Simulation summary

Ba2CrFO3(100) slab [P4/nmm, No. 129], 5.9 Å film by HSE06 hybrid DFT -> surface energy 0.87 J/m2
CNTa2(11-20) slab [P-6m2, No. 187], 8.9 Å film by DFT-LDA (remark: doubtful: it includes the strain energy of another functional's geometry) -> surface energy 3.31 J/m2